Calculated properties

r2SCAN run on Fe₃CoAl₄ (P4/mmm) finished: volume = 12.2 Å³ per atom
r2SCAN run on Ga₂AlP₃ (P3m1) finished: formation energy = -0.60 eV per atom
r2SCAN, averaged at 300 K, over all directions run on Na₂SrGeS₄ (I4̄2m) finished: mean hole mass = 1.53 mₑ
r2SCAN+rVV10 run on kesterite copper cadmium germanium sulfide finished: formation energy = -0.50 eV per atom